transition-state theory on ωB97M-V//r2SCAN+rVV10 gives the reaction O-H* + Ta(NMe2)5 → O-Ta(NMe2)4* + HNMe2 (Ta(NMe2)5 = pentakis(dimethylamido)tantalum) at a full inhibitor layer of acetic acid (bound by AcOH + OH* → C2H3O2* + H2O; 3.4 per nm²), less one molecule per cell, on amorphous SiO2 with 4.1 OH per nm² (1.45 nm² cell, gas at 10 Pa) (remark: not checked against measurements; from a constrained structure, not a true saddle; one patch of a glass that a learned potential made; the slab has a lower form; with estimated vibrations) a log10 of the site-normalized net reaction rate in s⁻¹ at 150 °C, with competing channels neglected of 2.2, a log10 of the site-normalized net reaction rate in s⁻¹ at 250 °C, with competing channels neglected of 0.9 and a log10 of the site-normalized net reaction rate in s⁻¹ at 350 °C, with competing channels neglected of 0.1.